Task: estimate the HSEsol result for Cd3Zn2Te5 [R3m] (-1.5% uniaxial strain along [11-20]).
Answer: volume 31.3 Å³ per atom

Q: What does revTPSS give for MoRu5Al4 [P4/mmm]?
A: The density of states within about 0.2 eV of the Fermi level is 0.743 states/eV per atom.

Q: What does GGA-PBEsol give for Ta$_2$TiN$_3$ [Amm2, No. 38]?
A: The lowest optical phonon at the zone centre (negative if imaginary) is 130.7 cm⁻¹, the electron-phonon coupling constant λ is 0.311 and the electrons' mean free path at 300 K is 5.348 nm.

Task: estimate the HSE result for ScTiCo$_4$ [F-43m, No. 216] (remark: doubtful: it includes the strain energy of another functional's geometry).
Answer: energy of formation 0.28 eV per atom

Q: What does GGA-PBEsol give for Li$_6$InSn [P-6m2, No. 187] (on the lattice of Mg6InSn)?
A: The calculated band gap is 0.00 eV.

Q: What does SevenNet-l3i5 (machine-learned potential) give for Ni$_3$PdAg [C2/c, No. 15]?
A: The shear modulus (Hill average) is 50.87 GPa, the Young's modulus (Hill average) is 137.0 GPa, the highest zone-centre vibration of the computed cell is 252.2 cm⁻¹, the energy of mixing from Pd4Ag and Ni4Ag in the Immm structure is 45.23 meV/atom, the Poisson's ratio (Hill average) is 0.346 and the longitudinal speed of sound in a polycrystal is 4.706 km/s.

Q: What does TM give for ordered WZrS$_{3.5}$Se$_{0.5}$ [P3m1, No. 156]?
A: The density of states within about 0.4 eV of the Fermi level is 0.269 states/eV per atom.

Q: What does GGA-PBEsol give for KPtO$_6$I [P312, No. 149] (+0.75% biaxial strain in the (11-20) plane)?
A: The lowest optical phonon at the zone centre (negative if imaginary) is 97.20 cm⁻¹, the mean electronic relative permittivity is 4.244 and the long-wavelength refractive index (mean over directions) is 2.060.